We ran r2SCAN meta-GGA on LaPt2Zn2 (space group P4/mmm) and found that its volume is 20 Å3/atom.
When Li4Ce3ZrSe8 (space group R-3m) is calculated with r2SCAN meta-GGA, the volume is 24 Å3/atom.